r2SCAN+rVV10 predicts that a Si atom (bonded to 2 Cl, and to 3 Mo of the surface) of intact adsorbed SiCl2 on pristine molybdenum (110) substrate (surface concentration Γ = 0.89 nm⁻²) (remark: at best metastable, as a reacted form is lower) has a distance from Si to its nearest bonded Cl neighbour of 2.18 Å, a d_max(Si–Cl) of 2.23 Å, a smallest r(Si–Mo) to a substrate atom of 2.40 Å, a d_max(Si–Mo_surf) of 2.72 Å and a vertical distance above the highest heavy atom of the adsorbate-free surface of 2.0 Å.